Calculated properties

## LaMgO4Y (space group Pnma, orthorhombic)
DFT (r2SCAN) results
enthalpy of formation: -3.48 eV/atom

## BiAlSe2F4 (space group P1)
r2SCAN+rVV10 results
enthalpy of formation: -2.44 eV/atom

## GeO3Y (space group P4_12_12, tetragonal)
DFT (r2SCAN) results
enthalpy of formation: -2.77 eV/atom

## O24Re3Sr8Ti5 (space group Pm-3m, cubic)
r2SCAN+U results
enthalpy of formation: -3.07 eV/atom

## Ir2FeGa (space group P42/mmc)
DFT (r2SCAN) results
enthalpy of formation: -0.34 eV/atom

## Nb2S2Se (space group P6_322, hexagonal)
r2SCAN+rVV10 results
enthalpy of formation: -1.25 eV/atom

## AuCs8In8Tl3 (space group R-3c, rhombohedral)
r2SCAN+rVV10 results
enthalpy of formation: -0.27 eV/atom

## FeMoF6 (space group P2/m)
r2SCAN+U results
enthalpy of formation: -2.69 eV/atom